- PaCrCoO6 [P-1]: r2SCAN+U hole effective mass at 3 degrees from the direction perpendicular to the bc plane 1.9 m0, mh* (15° from b) 5.6 m0, valence-band hole effective mass at an angle of 11° to c 8.3 m0
- Pt4Mg [Imma]: DFT (r2SCAN) electronic DOS at the Fermi energy 0.62 per eV per atom
- Cs3TmP2O8 [P-3m1]: DFT (r2SCAN) EFG tensor eigenvalue Vzz for P -1.74 ×10²¹ V/m², (Vxx − Vyy)/Vzz at the P site 0.00
- NH4GaF4 [I4/mcm]: r2SCAN+rVV10 size of the H NMR quadrupolar coupling CQ 0.220 MHz, frequency of the uppermost H NQR line 0.168 MHz, EFG tensor eigenvalue Vzz for Ga -7.47 ×10²¹ V/m², (Vxx − Vyy)/Vzz at the Ga site 0.00, size of the Ga NMR quadrupolar coupling CQ 30.9 MHz, frequency of the uppermost Ga NQR line 15.4 MHz
- Cu10Fe2Sb4S13 [I-42m]: DFT (r2SCAN) electron DOS effective mass 5.2 m0, effective density of states in the conduction band at 300 K 3e+20 cm^-3, separation between the lowest conduction band and the next one of the same spin 0.00 eV, hole effective mass 2.2 m0, m*_DOS,h 3.0 m0, valence-band effective DOS at 300 K 1.3e+20 cm^-3
- CuBiBaTe3 [P2_1/m]: r2SCAN+rVV10 shifted to the HSE06 gap long-wavelength refractive index 3.28, electronic contribution to the dielectric constant 10.8, optical constant n at 589 nm 4.13, birefringence in the long-wavelength limit 0.198, birefringence Δn at 589 nm 0.693, threshold energy for direct absorption of 1 per micrometer 1.85 eV
- SnGe3Te4 [Pmmm]: hybrid DFT (HSE06) calculated SOC-corrected band gap 0.00 eV
- ReK2Rb3O6 [C2/m]: DFT (r2SCAN) distance between the nearest rhenium and oxygen atoms 1.90 Å, distance between the nearest potassium and oxygen atoms 2.69 Å, distance between the nearest rubidium and oxygen atoms 2.72 Å
- C34H30O8 [P-1]: r2SCAN+rVV10 formation enthalpy -0.2 eV atom⁻¹
- GaAu4Ag3 [Immm]: DFT (r2SCAN) 4p orbital population per Ga atom (occupied states) 2.5, occupied Ga 4p band center relative to the Fermi level -4.11 eV
- Ti2MoAu [P4/mmm]: DFT (r2SCAN) bulk modulus K 170 GPa
- GaMoCo2 [Fm-3m]: DFT (r2SCAN) interband ε2 at 0.5 eV 8.5, interband ε2 at 0.75 eV 10, interband ε2 at 1 eV 13, interband ε2 at 1.25 eV 11, interband ε2 at 1.5 eV 13, interband ε2 at 2 eV 41
- Ag4Ti [I4/m]: DFT (r2SCAN) logarithmic derivative of the magnetic moment with respect to volume 2.07, bulk modulus 110 GPa
- MoLiFr2I6 [Fm-3m]: r2SCAN+U+rVV10 EFG tensor eigenvalue Vzz for Fr 0.015 ×10²¹ V/m², (Vxx − Vyy)/Vzz at the Fr site 0.00, EFG tensor eigenvalue Vzz for Li 0.00 ×10²¹ V/m², EFG tensor eigenvalue Vzz for Mo -0.017 ×10²¹ V/m², (Vxx − Vyy)/Vzz at the Mo site 0.00, size of the Mo NMR quadrupolar coupling CQ 0.0090 MHz
- AgSbTe [C2/m]: r2SCAN+rVV10 distance between nearest silver atoms 2.76 Å, distance between the nearest silver and tellurium atoms 2.76 Å, distance between the nearest antimony and tellurium atoms 2.88 Å
- CsN2F [C2/m]: r2SCAN+rVV10 average net Bader charge per Cs atom 0.90 e, average net Bader charge per N atom -0.01 e, average net Bader charge per F atom -0.89 e